CmCl3 (space group No. 176) / GGA-PBEsol / formation energy from the elements: -2.3 eV atom⁻¹
beta-ruthenium tetraphosphide (space group No. 2) / GGA-PBEsol / formation energy from the elements: -0.5 eV atom⁻¹
RhPt3 (space group No. 221) / PET-MAD-S 1.6 (machine-learned potential) / formation energy from the elements: 0.0 eV atom⁻¹
FeAs4 (space group C2/m) / HSE (remark: doubtful: it includes the strain energy of another functional's geometry) / formation energy from the elements: 0.0 eV atom⁻¹
Ba3Sc2ZrO9 (space group No. 164) / r²SCAN / formation energy from the elements: -3.2 eV atom⁻¹
Ag3PO3 (space group No. 161) / r2SCAN+D4 / formation energy from the elements: -1.0 eV atom⁻¹
NaGdSe2 (space group No. 166) / GGA-PBEsol / formation energy from the elements: -1.7 eV atom⁻¹
Cu8SiGe (space group P4/m) / r2SCAN-L / formation energy from the elements: 0.0 eV atom⁻¹
Ti5Se4 (space group No. 87) / GGA-PBEsol / formation energy from the elements: -1.1 eV atom⁻¹
IrPt (space group No. 141) / PET-MAD-S 1.6 (machine-learned potential) / formation energy from the elements: 0.1 eV atom⁻¹
Pb2SSe (space group No. 129) / PET-OMat-S (machine-learned potential) / formation energy from the elements: -0.6 eV atom⁻¹
BaLaZn4 (space group No. 191) / GGA-PBEsol / formation energy from the elements: -0.3 eV atom⁻¹
Sc2TaBC (space group No. 5) / r2SCAN+D3(BJ)-ATM / formation energy from the elements: -0.5 eV atom⁻¹
Pb2HgSnTe4 (space group No. 10) / SCAN (remark: doubtful: it includes the strain energy of another functional's geometry) / formation energy from the elements: -0.2 eV atom⁻¹
PbMn2Br6 (space group No. 12), freestanding sheet, 1-layer slab / r2SCAN+D3(BJ) / formation energy from the elements: -1.3 eV atom⁻¹
Co2NiTe6 (space group No. 162) / HSE (remark: doubtful: it includes the strain energy of another functional's geometry) / formation energy from the elements: -0.2 eV atom⁻¹
SrRuGe3 (space group I4mm) / HSE (remark: doubtful: it includes the strain energy of another functional's geometry) / formation energy from the elements: -0.4 eV atom⁻¹
Fr2ThI6 (space group P-3m1) / PET-MAD-S 1.6 (machine-learned potential) / formation energy from the elements: -1.8 eV atom⁻¹
Hg3S2Se (space group No. 36) / r²SCAN / formation energy from the elements: -0.2 eV atom⁻¹
Ag6Cu (space group R-3m) / r²SCAN / formation energy from the elements: 0.0 eV atom⁻¹
Ba4ZrTa2RuO12 (space group No. 166) / MACE-MPA-0 (machine-learned potential) / formation energy from the elements: -2.9 eV atom⁻¹
Ba3ZnInGe2 (space group No. 15) / HSE (remark: doubtful: it includes the strain energy of another functional's geometry) / formation energy from the elements: -0.5 eV atom⁻¹
Al5P3As2 (space group No. 5) / rSCAN (remark: doubtful: it includes the strain energy of another functional's geometry) / formation energy from the elements: -0.7 eV atom⁻¹
NbPd2 (space group No. 71) / r²SCAN / formation energy from the elements: -0.4 eV atom⁻¹
Y3LuSc4In2N10 (space group C2) / HSE / formation energy from the elements: -1.5 eV atom⁻¹
TaMo3SeS5Te2 (space group No. 8) / r2SCAN+D3(BJ) / formation energy from the elements: -0.9 eV atom⁻¹
K2InTiCl6 (space group No. 148) / vdW-DF / formation energy from the elements: -2.1 eV atom⁻¹
BaSrMgS2I2 (space group No. 107) / N12 / formation energy from the elements: -1.6 eV atom⁻¹
Fe3Co6NiPd5 (space group No. 8) / GGA-PBEsol / formation energy from the elements: 0.1 eV atom⁻¹
Cs2Pt3S4 (space group No. 69) / r²SCAN / formation energy from the elements: -0.9 eV atom⁻¹
In4AlP2Sb3 (space group Imm2) / r2SCAN+D3(BJ) (remark: doubtful: it includes the strain energy of another functional's geometry) / formation energy from the elements: -0.2 eV atom⁻¹
Sn3S2Se4 (space group No. 12) / SevenNet-0+D3(BJ) (machine-learned potential) / formation energy from the elements: -0.5 eV atom⁻¹